Computed values

Task: estimate the rev-vdW-DF2//r2SCAN+rVV10 result for the reaction Ru(tmm)(CO)3 → Ru(tmm)(CO)2* + CO (Ru(tmm)(CO)3 = tricarbonyl(trimethylenemethane)ruthenium) on Si-CH3-terminated amorphous SiO2 (4.1 groups per nm²) (supercell area of 1.45 nm²) (remark: r2SCAN+rVV10 missed its lab check on barriers; may include the release of crowding strain; one patch of a glass that a learned potential made; the saddle may be that of another motion; the slab may have a lower form).
Answer: reaction barrier from the adsorbed state 1.85 eV and transition-state energy relative to the separated reactants 1.37 eV